Computed values

tetragonal Na2Ho3Ir4Ge10 (#127) by r²SCAN => shear modulus of elasticity 46 GPa, Young's modulus 122 GPa
cubic NiO2 (#227) by r2SCAN+U => shear modulus of elasticity 73 GPa, Young's modulus 182 GPa